Simulation summary

| compound | space group | case | method | result | lab value |
|---|---|---|---|---|---|
| ordered In0.2Al0.8P | Imm2 | - | r2SCAN | lowest optical phonon at the zone centre (negative if imaginary) 77.69 cm⁻¹; mean lattice thermal conductivity at 300 K 30.32 W/(m K); mean lattice thermal conductivity at 300 K with a single isotope of each element 30.36 W/(m K) | - |
| 2H-zinc selenide | - | +0.5% uniaxial strain along [11-20] | HSE06 | computed band gap 2.4 eV | unstrained ZnSe (wurtzite, P63mc): band gap 2.8 eV (300 K, direct) |